Simulation summary

* α-PbO2-type TiO2 with 1 Zn for Ti and 2 Sb for Ti in 8 formula units, lowest arrangement found, stress-free: HSE06 on r²SCAN+rVV10 geometries (remark: the same calculation in r2SCAN+rVV10 missed its lab check; these methods wrongly put other TiO2 phases below rutile; the α-PbO2-type cell's phonons weren't tested) energy relative to rutile -1.0 meV per formula unit
* brookite TiO2 with 2 Ca for Ti and 2 O vacancies in 8 formula units, relaxed to zero stress, lowest-energy configuration sampled: PBEsol (remark: the same calculation in r2SCAN+rVV10 missed its lab check; the rutile cell is probably only metastable; the rutile cell is partly reconstructed; the brookite cell is probably only metastable; the brookite cell is partly reconstructed; these methods wrongly put other TiO2 phases below rutile; the brookite cell's phonons weren't tested) energy relative to rutile -121.6 meV per formula unit
* α-PbO₂-type TiO₂ with 1 Ga and 1 Sb both substituting for Ti per 8 formula units, relaxed to zero stress, lowest-energy configuration sampled: r²SCAN+rVV10 (remark: this method missed its lab check; these methods wrongly put other TiO2 phases below rutile; the α-PbO2-type cell's phonons weren't tested) energy relative to rutile -15.6 meV per formula unit
* anatase TiO2 with 1 Be for Ti and 2 interstitial H in 8 formula units, lowest arrangement found, stress-free: LDA (remark: the same calculation in r2SCAN+rVV10 missed its lab check; the rutile cell is partly reconstructed; these methods wrongly put other TiO2 phases below rutile) energy relative to rutile 33.8 meV per formula unit